Task: estimate the r2SCAN+SOC result for the cadmium palladium platinum germanide CdPdPtGe2 in I-4m2.
Answer: formation energy -0.2 eV per atom

Task: estimate the OFR2 result for the Co-Ni compound Co3Ni7 in C2/m (remark: doubtful: it includes the strain energy of another functional's geometry).
Answer: formation energy 0.0 eV per atom